| crystal | case | theory | remark | harmonic vibrational frequency of the O-H stretch [cm^-1] | O-H bond length [Å] | Bader net charge on hydrogen [e] |
|---|---|---|---|---|---|---|
| interstitial H in amorphous In-Sn-Zn oxide (In:Sn:Zn = 3:1:2) | charge -1, as a hydroxyl whose O is bonded to In at 2.12 Å, In at 2.26 Å, In at 2.53 Å, with the next O 2.14 Å from H | r²SCAN | a learned potential made the glass; this method's wavenumbers just missed their lab check | 3606 | 0.972 | 0.57 |
| hydrogen interstitial (H_i) in amorphous In-W oxide with In:W = 14:1 | -1 charge, hydroxyl H on an O linked to In at 2.18, 2.21, 2.27 Å, next O at 1.64 Å from H | r²SCAN | a learned potential made the glass; this method's wavenumbers just missed their lab check | 2916 | 1.005 | 0.62 |
| H interstitial defect in a-In-Ga-Sn-Zn-O (In:Ga:Sn:Zn = 2:1:1:2 at.) | charge state q = +1, hydroxyl with r(O–Zn) = 2.03 Å, r(O–In) = 2.27, 2.39 Å and r(H···O) = 1.73 Å to the next O | r²SCAN | a learned potential made the glass; this method's wavenumbers just missed their lab check | 3126 | 0.995 | 0.61 |
| hydrogen interstitial (H_i) in amorphous In-Hf oxide with In:Hf = 5:1 | H in a hydroxyl, charge state q = +1, hydroxyl O attached to Hf at 2.04 Å and to In at 2.14 Å, next O 1.44 Å from this H | r²SCAN | a learned potential made the glass; this method's wavenumbers just missed their lab check | 2650 | 1.015 | 0.63 |
| H interstitial in amorphous In-Mg-Zn-O (In:Mg:Zn = 3:1:2) | -1 charge, hydroxyl H on an O linked to In at 2.26, 2.30, 2.39 Å, next O at 2.34 Å from H | r²SCAN | a learned potential made the glass; this method's wavenumbers just missed their lab check | 3641 | 0.971 | 0.56 |
| interstitial H in amorphous In2O3 (in cells of 150 atoms) | -1 charge, hydroxyl H on an O linked to In at 2.12, 2.13, 2.31 Å, next O at 1.63 Å from H | r²SCAN | a learned potential made the glass; this method's wavenumbers just missed their lab check | 3102 | 0.994 | 0.61 |